DFT results

At the r²SCAN ΔSCF on r²SCAN+rVV10 geometries level, a surface Hf atom (bonded to 5 O; 3.1 Å below the adsorbate-free surface's top heavy atom) beside reacted SiH2 (turned into H3OSi (with OH from the slab, on O)) on amorphous HfO2 with 6.7 OH per nm² (coverage 0.84 per nm²) (remark: its lab check passed, but had no case like this; one small patch, and a learned potential made the glass; its calibration, in a metal, may not carry over; other products may be lower; less sure, as electrons probably drifted into a level that the hole pulls down; less sure for a transition metal in a compound) shows a core-level Hf 4f7/2 binding energy (from the vacuum level of the adsorbate-free surface, calibrated to one measured line) of 20.20 eV.